| Compound | Case | Functional | Remark | Enthalpy of mixing from the two-dimensional end members SiC and GeC of the same structure type [meV atom⁻¹] |
|---|---|---|---|---|
| SiGeC2 | sheet | GFN1-xTB (tight binding) | doubtful: the cell and its end members may not have kept one structure | -33.70 |
| ordered Si0.75Ge0.25C | 2D slab | GGA-PBE | doubtful: the cell and its end members may not have kept one structure | 4.486 |